methylated amorphous SiO₂ with 2.8 × 10¹⁴ Si-CH₃/cm² and 1.4 × 10¹⁴ OH/cm² (SiOCH model), reaction Ru(PhEt)(Et-chd) → Ru(PhEt)* + Et-chd (Ru(PhEt)(Et-chd) = (1-ethyl-1,4-cyclohexadiene)(ethylbenzene)ruthenium), 1.45 nm² periodic slab, gas held at 10 Pa by transition-state theory on optB88-vdW//r2SCAN+rVV10 (remark: r2SCAN+rVV10 missed its lab check on sticking probabilities; a lower path may exist; an upper limit; from a constrained structure, not a true saddle; one patch of a glass that a learned potential made; other bonds change too; the final products' energy is unknown; the product isn't quite the equation's; the slab may have a lower form; with estimated vibrations) → base-10 logarithm of the per-site net rate in s⁻¹ at 150 °C, assuming no competing reactions -11.6, base-10 logarithm of the per-site net rate in s⁻¹ at 250 °C, assuming no competing reactions -9.9, base-10 logarithm of the per-site net rate in s⁻¹ at 350 °C, assuming no competing reactions -8.7, base-10 logarithm of the per-site net rate in s⁻¹ at 450 °C, assuming no competing reactions -7.8